Meep, on r²SCAN predicts that Ba3CaIr2O9 (P-3m1) has a wire-grid polarisation extinction ratio for 193 nm light of 42.2 dB and a wire-grid transmission for the passed polarisation at 193 nm of 17 %.
Meep, on r²SCAN with the gap of HSE06 gives CuAlSeS (I212121) a wire-grid polarisation extinction ratio for 193 nm light of 32.9 dB and a wire-grid transmission for the passed polarisation at 193 nm of 24 %.